1. BiSb3P4O4 (P1): rVV10 calculated direct gap E_g,dir 0.576 eV
2. CsCaBiBr6 (P-31c): WC (remark: doubtful) CBM effective mass 2.36 mₑ
3. Fe3Al5 (P4/mmm): LDA formation energy from the elements -0.45 eV atom⁻¹
4. FeGa2Al6 (P-62m): PET-OMat-S (machine-learned potential) volume 15.9 Å³ per atom
5. ordered Hf0.75Ti0.25S2, two-dimensional (2D) nanosheet, under an in-plane biaxial strain of +1.5%: HSE06 average nearest-neighbor distance ⟨d_NN⟩ 2.505 Å, thickness excluding van der Waals radii 2.885 Å, shortest center-to-vertex distance in the S coordination polyhedron 2.435 Å, first-shell S bond distance (max.) 2.572 Å
6. Mg6GeO8 (Fm-3m), -1.6% biaxial strain in the (001) plane: HSE06 calculated direct gap E_g,dir 6.349 eV, direction-averaged hole mass m_h (harmonic mean) 1.244 mₑ, energy relative to the unstrained structure 5.257 meV atom⁻¹, mean in-plane normal stress in the tension-positive convention -5.338 GPa
7. Ti3TaNb2GeSi2 (Ima2): v2-sregTM density of states within about 0.4 eV of the Fermi energy 0.764 states/eV per atom
8. Au2NiSn (P4/mmm): r²SCAN formation energy from the elements 0.06 eV atom⁻¹
9. Be2Hg2ZnTe5 (I-4m2): MACE-MPA-0 (machine-learned potential) arithmetic mean of the Voigt and Reuss shear moduli 19.20 GPa, E_VRH 50.68 GPa, elastic stiffness constant C11 78.55 GPa, elastic stiffness constant C12 21.10 GPa, elastic stiffness constant C13 38.68 GPa, elastic stiffness constant C33 67.59 GPa
10. K2Se5 (C2/m), at 1 GPa: r²SCAN direction-averaged hole mass m_h (harmonic mean) 0.422 mₑ
11. Nb11W (Immm), uniaxial strain ε = -0.75% along [010]: HSE06 calculated bandgap 0.00 eV
12. cubic TiS2 (Fd-3m), +2% biaxial strain in the (110) plane: PBEsol calculated bandgap 0.00 eV [observed: unstrained TiS2 (C6, P-3m1): optical gap = 0.7 eV (298 K, Ti1+xS2, x near 0)]